1. oxidation of the silicon model compound Si(SiH3)3–H at the Si–H bond with AcOOH in water, extra explicit H2O: 3, etchant: 1 mol/L, mechanism: one-step oxidation: ωB97M-V/SMD//B3LYP-D4 (remark: this method missed its lab check) electronic energy of the transition state relative to the separated reactants (Si-O forms, H-O forms, Si-H breaks, O-O breaks and H transfer) 93.4 kJ/mol
2. the aqueous cleavage of the Ge-Ge bond of GeH2(GeH3)-GeH3 (a cluster model of germanium) by HF, 4 further explicit waters, etchant at 1 mol/L, direct path with no adduct: ωB97M-V/SMD//B3LYP-D4 (remark: this method missed its lab check; a structure keeps a stray imaginary mode) electronic energy of the transition state relative to the separated reactants (Ge-F forms, Ge-Ge breaks and 4 H transfers) 114.7 kJ/mol
3. water-phase oxidation of Ge-H in the SiGe model cluster GeH(SiH3)2-H by H2O2 with NH3, 3 additional explicit water molecules, 1 M preassociated etchant, single-step oxidation: ωB97M-V/SMD//B3LYP-D4 (remark: this method missed its lab check; probably too high, as this functional overestimates saddles with a long O-O bond) electronic energy of the transition state relative to the separated reactants (Ge-O forms, H-O forms, Ge-H breaks, O-O breaks and H transfer) 107.1 kJ/mol
4. aqueous oxidation of the Ge-H bond of Ge(GeH3)3-H (a cluster model of germanium) by H2O2 with F⁻, 3 additional explicit water molecules, 1 M preassociated etchant, single-step oxidation: ωB97M-V/SMD//B3LYP-D4 (remark: this method missed its lab check; probably too high, as this functional overestimates saddles with a long O-O bond) electronic energy of the transition state relative to the separated reactants (Ge-O forms, H-O forms, Ge-H breaks, O-O breaks and H transfer) 117.8 kJ/mol